| Formula | Space group | System | experiment | Functional | Result |
|---|---|---|---|---|---|
| CaTi2Pt2 | I4/mmm | - | - | PET-OMat-S (machine-learned potential) | Hill shear modulus 35.46 GPa; Young's modulus (Voigt–Reuss–Hill average) 95.90 GPa; C11 148.2 GPa; C12 85.83 GPa; C13 87.88 GPa; C33 154.2 GPa |
| orthorhombic ZnGeN2 | Pna21 | +2.25% biaxial strain in the (001) plane, other dimensions held | unstrained ZnGeN2 (orthorhombic, Pna21): band gap 3.3 eV (direct) | B3PW91 | calculated lowest direct bandgap 3.291 eV |
| ZnHgC4N4Se3S | P1 | - | - | DFT-HSE06 | calculated band gap 3.38 eV |
| LiBaAs | P63/mmc | - | - | DFT-HSE06 | calculated lowest direct bandgap 1.559 eV |